Simulation summary

BaSrHf2O6 (space group I-42m) | GGA-PBEsol | mean electron effective mass 0.64 m_e
Cs2PtCl3F3 (space group Fmm2) | LDA (remark: doubtful) | mean electron effective mass 0.80 m_e
chalcopyrite cadmium germanium diphosphide (space group I-42d) | GGA-PBE | mean electron effective mass 0.06 m_e
In2GaAlO6 (space group Cm) | LDA | mean electron effective mass 0.24 m_e
GaB2Al3As6 (space group P31m) | GGA-PBEsol (remark: doubtful) | mean electron effective mass 0.11 m_e
zinc metasilicate (space group R3c) | GGA-PBEsol | mean electron effective mass 0.32 m_e
In2AlGa2As5 (space group P1) | GGA-PBE | mean electron effective mass 0.03 m_e
In4Se3S (space group Pmn2_1), atomically thin sheet, 1-layer-thick film | RPBE+D3 | mean electron effective mass 0.21 m_e
LiBiO3 (space group R-3) | r²SCAN+D4 | mean electron effective mass 0.39 m_e
Sr2CaMgF8 (space group I4/mmm) | GGA-PBEsol | mean electron effective mass 0.56 m_e
Mo2SSe3 (space group P21/m), sheet, 1 layer | optB86b-vdW | mean electron effective mass 0.64 m_e
HgGeSe2 (space group Pmn2_1) | LAK (remark: doubtful: the k-points may have missed a band edge, or a crossing of bands) | mean electron effective mass 0.21 m_e
HfZr2SnO8 (space group I-4) | PW91 | mean electron effective mass 0.94 m_e
ScYO3 (space group Cm) | r²SCAN | mean electron effective mass 2.52 m_e
SiGeN2O (space group Cc) | r²SCAN | mean electron effective mass 0.42 m_e
ScAl3Ga4S12 (space group R3) | GGA-PBE | mean electron effective mass 0.20 m_e
InGaS3 (space group Cc) | AM05 | mean electron effective mass 0.22 m_e
Ti2N2ClBr (space group Pmm2) | RPBE (remark: doubtful) | mean electron effective mass 0.33 m_e
Hf2ZrS6 (space group R-3), atomically thin sheet, thickness of 2 layers | LDA | mean electron effective mass 0.42 m_e
ScGa2Al3N6 (space group Cm) | GGA-PBE | mean electron effective mass 0.45 m_e
Hf5GeN8 (space group R-3m) | BLYP | mean electron effective mass 0.28 m_e
ScGaO3 (space group R32) | LDA | mean electron effective mass 0.45 m_e
Ga2CS (space group R3m) | revPBE+D3(BJ) | mean electron effective mass 0.33 m_e
2H-cadmium(II) iodide (space group P-3m1) | LDA | mean electron effective mass 0.43 m_e
InGa2Al3P6 (space group Cm) | revPBE (remark: doubtful) | mean electron effective mass 0.35 m_e
HfSnS4 (space group Imma) | GGA-PBEsol | mean electron effective mass 0.26 m_e
Sb7AsS12 (space group Pm) | GLLB-SC | mean electron effective mass 0.47 m_e
Al3AsP2O12 (space group C2) | GGA-PBE | mean electron effective mass 0.85 m_e
boron nitride (space group Fmm2), atomically thin sheet, thickness of 3 layers | LDA | mean electron effective mass 0.42 m_e
GeHfSn2O8 (space group P-4m2) | GGA-PBEsol | mean electron effective mass 0.70 m_e
HfGeSi4N8 (space group P1) | GGA-PBE | mean electron effective mass 0.68 m_e
Cs2AgVO4 (space group Cmc2_1) | GGA-PBEsol | mean electron effective mass 0.59 m_e